Simulation summary

| compound | symmetry | theory | remark | ΔEf [eV per atom] |
|---|---|---|---|---|
| Fe4Hf3Sn | R-3m, rhombohedral | DFT-LDA | doubtful: it includes the strain energy of another functional's geometry | -0.36 |